First-principles data

## BiCa2O6Sc in P2_1/c, #14, V_Sc (q = 0) defect, Sc-rich conditions
DFT (r2SCAN) results
defect formation energy: 13.80 eV

## Sc2TeO6 in P42/mnm, interstitial O, in the growth that favours it most
r2SCAN with HSE06 band edges results
remark: further charges may be stable
E_f(q = 0, E_F = E_VBM): 2.92 eV
E_f(q = -1, E_F = E_VBM): 5.67 eV
E_f(q = -2, E_F = E_VBM): 7.88 eV

## (101) AgAlMg2S4 surface in I-42m, #121, top layer half a layer of Ag, then S, from the bulk band edges
hybrid DFT (HSE06) results
electron affinity: 3.13 eV

## CdInPSe in R3m, Dy on Cd's site
r2SCAN+rVV10 with HSE06 band edges results
remark: 4f levels left out
(+/0) thermodynamic transition level above the valence band edge: 1.35 eV
(+/0) thermodynamic transition level below the conduction band edge: 0.01 eV

## manganese metasilicate clinopyroxene, V_Mn (q = 0) defect, lattice site 4e, (x, y, z) = (0.25, 0.01, 0.48), at the Mn-rich chemical potential
r2SCAN+U results
change in total magnetic moment: 3 μB

## BaBr6Th in Pmma, #51, Ba_i defect
r2SCAN+rVV10 with HSE06 band edges results
remark: further charges may be stable
E_ZPL (hole capture, initial charge +1): 3.03 eV
relaxation energy E_rel (hole capture, initial charge +1): 0.57 eV
mean energy of the phonons coupled to hole capture by a centre of charge +1: 18 meV
lower limit of the Huang-Rhys parameter for hole capture at q = +1: 31.4
classical hole capture barrier from the configuration coordinate diagram (initial charge +1): 2.68 eV
peak emission energy E_em for hole capture at charge +1 (if radiative): 2.46 eV

## (111) CoO6Sr2Ta surface in Fm-3m, #225, top layer half a layer of Co, then SrO3
r2SCAN+U results
out-of-plane displacement of outer cobalt atoms (positive away from the slab centre): -0.42 angstrom

## O16Ru7Ti in Immm, #71, V_Ti (q = 0) defect, Ti-rich conditions
DFT (r2SCAN) results
defect formation energy: 9.25 eV

## 2H-SnS2 in P-3m1, Sn vacancy
hybrid DFT (HSE06) results
remark: further charges may be stable
(4+/2+) thermodynamic transition level above the valence band edge: 0.99 eV
(4+/2+) thermodynamic transition level below the conduction band edge: 1.32 eV
(2+/0) thermodynamic transition level above the valence band edge: 1.00 eV
(2+/0) thermodynamic transition level below the conduction band edge: 1.32 eV
(0/2-) thermodynamic transition level above the valence band edge: 2.17 eV
(0/2-) thermodynamic transition level below the conduction band edge: 0.15 eV

## AsOSbSr4 in I4mm, #107, La_Sr defect, 4b position, fractional coordinates 0, 0.5, 0.16, optimal growth conditions for forming the defect
r2SCAN+rVV10 with HSE06 band edges results
formation energy with the Fermi level at midgap: -0.37 eV

## Bi4FeS7 in C2/m, (31-1) surface, ending in S over Bi, from the bulk band edges
DFT (r2SCAN) results
electron affinity: 3.81 eV

## AgFe(SeO3)2 in Pna21, (100) surface, ending in O over O, Se, O and Ag, from the bulk band edges
hybrid DFT (HSE06) results
VBM depth below vacuum: 9.85 eV